Calculations on Zr₂CuAsP [P3m1, #156] (m/n superlattice, m = 2, n = 2) with MS2 yield a D(E) averaged from about 0.4 eV below to about 0.4 eV above E_F of 0.419 states/eV per atom.